{"formula": "TaRhNi4", "sg": "F-43m, #216", "case": "biaxially strained by -2% in the (111) plane", "xc": "DFT-PBEsol", "volume [Å³ per atom]": 11.5}
{"formula": "BaSrLaTaO6", "sg": "Cm, #8", "xc": "B1WC", "strong optical absorption onset E_onset at 10 μm⁻¹ [eV]": 5.741, "power reflection coefficient at 589 nm [%]": 11.66, "n at 589 nm": 2.037, "imaginary part of the refractive index at 589 nm": 0.000, "n at 193 nm": 2.986, "imaginary part of the refractive index at 193 nm": 0.916}
{"formula": "CoCr2Se4", "sg": "C2/m, #12", "xc": "PBEsol+SOC", "magnetic moment per atom [Bohr magnetons per atom]": 0.98}
{"formula": "ordered MnS0.5Te0.5", "sg": "I-42d, #122", "xc": "r²SCAN+rVV10", "remark": "not the ground state", "volume [Å³ per atom]": 26.6}
{"formula": "Pb2SnHg2Se5", "sg": "R3m", "xc": "AM05", "DOS near E_F (about ±0.2 eV) [states/eV per atom]": 0.127}
{"formula": "NaFeCr2O8", "sg": "C2/m, #12", "xc": "HLE17", "maximum site-projected spin moment [μB]": 3.997}
{"formula": "FeRh2In", "sg": "Fm-3m, #225", "xc": "DFT (LDA)", "magnetic moment per atom [Bohr magnetons per atom]": 1.05}
{"formula": "Pb2Mo2NO5", "sg": "P4/mmm, #123", "xc": "DFT-PBEsol", "volume [Å³ per atom]": 12.5}
{"formula": "Mg3TaAu4", "sg": "P4/mmm", "xc": "DFT (LDA)", "volume [Å³ per atom]": 16.7}
{"formula": "NbPt7", "sg": "Fm-3m", "xc": "PET-OMat-S (machine-learned potential)", "remark": "without LO-TO splitting", "top zone-centre optical mode [cm^-1]": 181}
{"formula": "Hf3ScGe4Sb4", "sg": "Pmm2, #25", "xc": "DFT-PBEsol", "volume [Å³ per atom]": 20.3}
{"formula": "CaAl2S4", "sg": "I4/m", "xc": "DFT-r2SCAN", "m_e* [m0]": 0.38}
{"formula": "LiNbO3-type ZnSnO3", "sg": "R3c", "case": "+2.4% uniaxial strain along [1-100]", "xc": "DFT-HSE06", "volume [Å³ per atom]": 11.4}
{"formula": "Pt5Cu", "sg": "P-62m, #189", "case": "sheared by +3.6% between the [0001] and [1-100] axes", "xc": "DFT-HSE06", "DOS near E_F (about ±0.2 eV) [states/eV per atom]": 1.182, "E_strained − E_unstrained [meV atom⁻¹]": 1.993, "σ_shear [GPa]": 1.087}
{"formula": "TiNiGe", "sg": "P-62m, #189", "case": "pressure: 20 GPa", "xc": "DFT-r2SCAN", "volume [Å³ per atom]": 12.5}
{"formula": "ordered Ge0.5Si3.5C", "sg": "Imm2, #44", "case": "pressure: 1.5 GPa", "xc": "DFT-r2SCAN", "DOS near E_F (about ±0.2 eV) [states/eV per atom]": 0.054}
{"formula": "TaSe2", "sg": "Fmm2, #42", "case": "biaxially strained by -2% in the (010) plane", "xc": "HSEsol+SOC", "calculated bandgap energy [eV]": 0.00, "expt.": "unstrained TaSe2 (phase not stated): band gap 0 eV (a metal, no gap)"}
{"formula": "ordered Mg0.5Cd0.5Te", "sg": "P-4m2, #115", "xc": "DFT-HSE06", "density [g/cm3]": 4.712, "avg. NN distance r_NN [angstrom]": 2.810, "a-axis length [angstrom]": 4.612, "length of lattice vector c [angstrom]": 6.493, "average nearest-neighbor distance at the 4-coordinate Te site [angstrom]": 2.820}
{"formula": "MgAg2SiTe4", "sg": "I-42m, #121", "case": "uniaxial strain ε = -1.5% along [110]", "xc": "DFT-HSE06", "a-axis length [angstrom]": 6.241, "length of lattice vector c [angstrom]": 12.81, "density [g/cm3]": 5.182, "avg. NN distance r_NN [angstrom]": 2.627, "minimum first-shell distance around Ag [angstrom]": 2.781, "maximum first-shell Ag–neighbour separation r_max [angstrom]": 2.787}
{"formula": "Si3GeC4", "sg": "Amm2", "case": "at 6 GPa", "xc": "DFT-HSE06", "calculated bandgap energy [eV]": 2.83}
{"formula": "ordered HgSe0.5Te0.5", "sg": "I212121, #24", "xc": "MACE-MPA-0 (machine-learned potential)", "E_form [eV atom⁻¹]": -0.20}
{"formula": "C4Cl3CoO4Pb", "sg": "R3, #146", "xc": "DD-r²SCANH", "calculated bandgap energy [eV]": 4.87}
{"formula": "WCo5", "sg": "Cmmm, #65", "case": "biaxially strained by -1.2% in the (001) plane", "xc": "DFT-r2SCAN", "magnetic moment per atom [Bohr magnetons per atom]": 0.93}
{"formula": "C6H2F4O2", "sg": "P21/c", "case": "at 1 GPa", "xc": "HSE06+D3", "calculated minimum vertical band gap [eV]": 4.344}
{"formula": "Mg2PN3", "sg": "Cmc21, #36", "case": "uniaxial strain ε = +2.4% along [010]", "xc": "DFT-PBEsol", "E_strained − E_unstrained [meV atom⁻¹]": 3.840, "longitudinal stress in uniaxial tension (+) or compression (−) [GPa]": 4.876}
{"formula": "ordered In0.5Al0.5As", "sg": "P3m1, #156", "case": "biaxially strained by -2% in the (11-20) plane", "xc": "DFT-HSE06", "calculated minimum vertical band gap [eV]": 1.509, "E_strained − E_unstrained [meV atom⁻¹]": 8.646, "mean biaxial stress (tension positive) [GPa]": -2.699}
{"formula": "D03 Fe3Si", "case": "uniaxial strain ε = -1.2% along [001]", "xc": "PET-OMat-S (machine-learned potential)", "E_strained − E_unstrained [meV atom⁻¹]": 0.840, "longitudinal stress in uniaxial tension (+) or compression (−) [GPa]": -2.005}
{"formula": "Sc2In2P3F3", "sg": "C2, #5", "xc": "BEEF-vdW", "m_e* [m0]": 0.30}
{"formula": "ordered GaTe0.5S0.5", "sg": "P4/mmm, #123", "case": "pressure: 4 GPa", "xc": "DFT (LDA)", "calculated bandgap energy [eV]": 0.00}
{"formula": "C18H15NO2", "sg": "P21, #4", "case": "pressure: 1.5 GPa", "xc": "r²SCAN+D4", "calculated minimum vertical band gap [eV]": 3.353}
{"formula": "Rh8Au", "sg": "I4/mmm, #139", "xc": "GFN1-xTB (tight binding)", "second-order elastic constant C44 [GPa]": 54.53, "polycrystalline Poisson's ratio ν (Hill average)": 0.359, "speed of sound (longitudinal, polycrystalline) [km s⁻¹]": 4.478, "v_t (polycrystal) [km s⁻¹]": 2.101, "Debye temperature derived from elastic moduli [K]": 287.7}
{"formula": "Ba3Cu6SiGe2", "sg": "C2/m, #12", "case": "C2/m-type order, 56% pairs of dissimilar atoms", "xc": "DFT-r2SCAN", "E_form [eV atom⁻¹]": -0.29}